Calculated properties

Formula, Symmetry, Case, Method, Average isomer shift relative to CaSnO3 or SnO2 [mm/s]
LaPdSn5, "P4/mmm, no. 123", 119Sn Mössbauer spectrum, r2SCAN meta-GGA, 2.45